Computed values

[LDA] L12 ScAl3 in Pm-3m, (001) biaxial strain, ε = +1.5%: density of states within about 0.2 eV of the Fermi level = 0.317 states/eV per atom, mean Fermi velocity = 7.353 10⁵ m/s, energy relative to the unstrained cell = 4.741 meV/atom, mean in-plane stress, positive in tension = 3.006 GPa
[LDA] ZrTiSi2 in Pmn21, -1.5% uniaxial strain along [010] (remark: doubtful: the average over energy may be far from the value at the Fermi level itself, and can even change the other way): density of states within about 0.2 eV of the Fermi level = 0.295 states/eV per atom
[RPBE] Zr2Nb3C2N3 in I4mm, (100) biaxial strain, ε = -3%: density of states within about 0.2 eV of the Fermi level = 0.400 states/eV per atom
[PBE] NaTi2CAs in P4mm (remark: doubtful): density of states within about 0.2 eV of the Fermi level = 0.416 states/eV per atom
[PBEsol] LaZnGa in P-6m2: density of states within about 0.2 eV of the Fermi level = 0.916 states/eV per atom, mean Fermi velocity = 3.247 10⁵ m/s
[PBE] TaP in Fm-3m: density of states within about 0.2 eV of the Fermi level = 0.687 states/eV per atom, mean Fermi velocity = 7.259 10⁵ m/s
[PBE] NbMoN2 in P-3m1: density of states within about 0.2 eV of the Fermi level = 0.397 states/eV per atom, mean Fermi velocity = 5.931 10⁵ m/s
[r²SCAN] Ni6GaAl in P4/mmm, at a pressure of 4.5 GPa: density of states within about 0.2 eV of the Fermi level = 0.571 states/eV per atom, spin polarisation near the Fermi level = -61.99 %, largest spin moment on one atom = 0.331 μB
[PBEsol] CdSnP2 in R3m, -0.75% strain applied along the [0001] axis: density of states within about 0.2 eV of the Fermi level = 0.135 states/eV per atom, energy relative to the unstrained cell = 0.406 meV/atom, uniaxial stress, positive in tension = -0.669 GPa
[PBE] Ni2CuSn in Fm-3m, +1.2% uniaxial strain along [111]: density of states within about 0.2 eV of the Fermi level = 0.566 states/eV per atom, mean Fermi velocity = 6.010 10⁵ m/s, energy relative to the unstrained cell = 1.179 meV/atom, uniaxial stress, positive in tension = 2.379 GPa
[r²SCAN] GeSe2 in P-3m1: density of states within about 0.2 eV of the Fermi level = 0.168 states/eV per atom, mean Fermi velocity = 2.968 10⁵ m/s
[PBE] TiAs in P63/mmc, -1.5% strain applied along the [1-100] axis: density of states within about 0.2 eV of the Fermi level = 0.458 states/eV per atom, energy relative to the unstrained cell = 1.689 meV/atom, uniaxial stress, positive in tension = -2.038 GPa
[PBE] SrCaHfAlO6 in F-43m, -3% biaxial strain in the (001) plane: density of states within about 0.2 eV of the Fermi level = 0.443 states/eV per atom, energy relative to the unstrained cell = 24.73 meV/atom, mean in-plane stress, positive in tension = -11.11 GPa
[r²SCAN] TiN in P63/mmc: density of states within about 0.2 eV of the Fermi level = 0.354 states/eV per atom
[r²SCAN] PtPd2 in P-3m1: density of states within about 0.2 eV of the Fermi level = 1.912 states/eV per atom, mean Fermi velocity = 3.037 10⁵ m/s
[WC] KAlRu2O6 in Imm2, (001) biaxial strain, ε = +1% (remark: doubtful: the average over energy may be far from the value at the Fermi level itself, and can even change the other way): density of states within about 0.2 eV of the Fermi level = 0.615 states/eV per atom